DFT results

formula  case  method  remark  ¹⁷O isotropic hyperfine coupling constant [MHz]  ¹⁷O anisotropic hfi parameter (A∥ − a)/2 [MHz]  quadrupolar coupling constant χ of oxygen-17 [MHz]  asymmetry parameter η  atomic spin population (Voronoi partitioning) [electrons]  s-projected spin magnetization within the atom's PAW sphere [electrons]
α-quartz SiO<sub>2</sub>  N–P defect pair (N<sub>O</sub>–P<sub>Si</sub>), charge -1, spin 1/2, about C1 symmetry, nucleus: O with 1 Si at 1.60 Å and 1 P at 1.71 Å, 1.71 Å from the atom with the most spin  hybrid DFT (HSE06)  this charge is never the stable one  -114  -28.9  -5.60  0.48  0.176  0.013